Computed values

Q: What does DFT (PBE) give for CuKTeN2 in No. 115?
A: The density is 4.321 g/cm³, the mean distance to the nearest neighbour is 2.358 Å, the lattice constant a is 4.022 Å, the lattice constant c is 6.137 Å and the mean distance from the Te site to its 4 nearest neighbours is 2.213 Å.

Q: What does r2SCAN meta-GGA give for chalcopyrite InLiTe2 in No. 122?
A: The density is 4.696 g/cm³, the mean distance to the nearest neighbour is 2.777 Å, the lattice constant a is 6.489 Å, the lattice constant c is 12.66 Å and the mean distance from the Te site to its 4 nearest neighbours is 2.787 Å.
In experiments on it, the density is 4.87 g/cm³ (tetragonal) and a = 6.419, c = 12.486 Å (tetragonal).

Q: What does DFT (PBE) give for TiTa in Pm-3m?
A: The density is 10.85 g/cm³, the mean distance to the nearest neighbour is 2.833 Å, the lattice constant a is 3.272 Å and the shortest distance from Ti to another atom is 2.833 Å.

Q: What does PBE+D3(BJ) give for Re2SSe3 in P-6m2?
A: The density is 9.689 g/cm³, the mean distance to the nearest neighbour is 2.483 Å, the lattice constant a is 3.163 Å, the lattice constant c is 25.37 Å and the mean distance from the Re site to its 6 nearest neighbours is 2.501 Å.

Task: estimate the DFT-LDA result for Ni4Pt2FeCr in No. 47.
Answer: density 13.12 g/cm³, mean distance to the nearest neighbour 2.530 Å, lattice constant a 3.574 Å, lattice constant b 3.602 Å, lattice constant c 7.205 Å and mean distance from the Cr site to its 12 nearest neighbours 2.535 Å

Task: estimate the DFT (PBE) result for NaCl-type LaAs ((001) in-plane biaxial strain of +4.5%).
Answer: density 5.544 g/cm³, mean distance to the nearest neighbour 3.056 Å, shortest distance from As to its first shell of neighbours 3.056 Å, longest distance from As to its first shell of neighbours 3.237 Å and strain normal to the (001) plane -1.332 %

Q: What does DFT (PBEsol) give for BAlN2 in No. 160?
A: The density is 3.333 g/cm³, the mean distance to the nearest neighbour is 1.642 Å, the lattice constant a is 2.847 Å, the lattice constant c is 14.01 Å and the mean distance from the B site to its 4 nearest neighbours is 1.674 Å.

Task: estimate the DFT (PBEsol) result for AlPdAg2 in No. 216.
Answer: density 9.370 g/cm³, mean distance to the nearest neighbour 2.719 Å, lattice constant a 6.278 Å and mean distance from the Ag site to its 8 nearest neighbours 2.719 Å